formula; space group; system; theory; result
Mg2Co5AlB2; P4/mbm; -; r2SCAN meta-GGA; "permittivity at 633 nm (ε1) -0.27; permittivity at 633 nm (ε2) 15"
gold tin telluride Au₂SnTe₃; Imm2, no. 44; -; r2SCAN+rVV10; "unscreened plasma energy of free electrons 1.53 eV; least unscreened plasma energy over polarisations 1.18 eV; lowest plasmon 12.75 eV; sunlight absorbed by an opaque piece 62 %; daylight through a 10 nm film 42 %; width of hyperbolic range 0.00 eV"
Mn₄(C₂O₄)(PO₄)₂·2H₂O; P2₁/c, no. 14; -; r2SCAN+U+rVV10; "elastic constant (C44) 24.1 GPa; elastic constant (C55) 31.8 GPa; elastic constant (C66) 15.4 GPa; elastic constant (C15) 0.4 GPa; elastic constant (C25) -2.7 GPa; elastic constant (C35) 1.8 GPa"
GaSc₄AsSe₂; P2/m, no. 10; -; r2SCAN meta-GGA; "interband ε2 (3 eV) 9.2; interband ε2 (5 eV) 8.0"
V-Ga-Al compound V₂Ga₃Al₄; C2/m, no. 12; -; r2SCAN meta-GGA; bulk modulus 121 GPa
Ca-Mn-Sn compound CaMn₄Sn₆; I4̄2m, no. 121; 119Sn Mössbauer spectrum; r2SCAN meta-GGA; mean isomer shift against CaSnO3 or SnO2 2.20 mm/s
sodium barium uranium fluoride Na₂BaUF₈; P1, no. 1; -; r2SCAN+U; "electrons per atom (filled shells, Ba 5p) 5.9; band centre from the valence band top (filled shells, Ba 5p) -11.28 eV; electrons per atom (filled shells, U 6d) 1.1; band centre from the valence band top (filled shells, U 6d) -5.33 eV; electrons per atom (filled shells, U 5f) 2.6; band centre from the valence band top (filled shells, U 5f) -1.05 eV"
HfFe6Ge6-type Sn₆V₆Lu; -; -; r2SCAN meta-GGA; states at the Fermi level 0.30 per eV per atom